DFT-r2SCAN run on Ti₄TaGe₃ (I4/mcm), (101)-oriented surface finished: workfunction = 3.89 eV
DFT-r2SCAN run on PbY₂O₂ (I4/mmm), (103)-oriented surface finished: workfunction = 3.33 eV
DFT-PBEsol run on Ti₄CuAu₃ (P4mm), (110)-oriented surface finished: workfunction = 4.53 eV
DFT-r2SCAN run on PrRhSi (P4/nmm), (001)-oriented surface finished: workfunction = 2.54 eV
DFT-r2SCAN run on Pt₅Cu₃Zn (P3̄m1), (0001)-oriented surface finished: workfunction = 5.48 eV
DFT-r2SCAN run on FeNiSn (Cmcm), (130)-oriented surface finished: workfunction = 4.57 eV
DFT-r2SCAN run on BaNb₃O₆ (Immm), (001)-oriented surface finished: workfunction = 2.21 eV
DFT-r2SCAN run on V₃Ge₅As (C2), (201̄)-oriented surface finished: workfunction = 4.46 eV